According to GGA-PBEsol, MgCd2BeS4 (Pm) (remark: without LO-TO splitting) has a top optical phonon of 528 cm-1.

At the GGA-PBEsol level, Si2GeSn (P3m1) shows a density of states within about 0.2 eV of the Fermi level of 0.154 states/eV per atom and a mean Fermi velocity of 3.810 10⁵ m/s.

According to r²SCAN, IrSiGe (Pmn2_1) has a density of states within about 0.2 eV of the Fermi level of 0.317 states/eV per atom.

According to r²SCAN, beryllium dihydride (BeH2) (I-42d) has a calculated smallest direct gap of 6.324 eV.